Calculations on Y6Rh5Pt (Cmmm) with r2SCAN meta-GGA yield a position of the reflectivity dip of 450 nm and a reflectance at the dip of 32 %.